DFT results

Sn4Te3S (P2/c) by r2SCAN+rVV10 => volume 31 Å3/atom
BiScSe3 (Pnma) by r2SCAN+rVV10 => volume 26 Å3/atom
La2Ni4GeP3 (P4mm) by r2SCAN => volume 16 Å3/atom
ErInTe2 (R-3m) by r2SCAN => volume 33 Å3/atom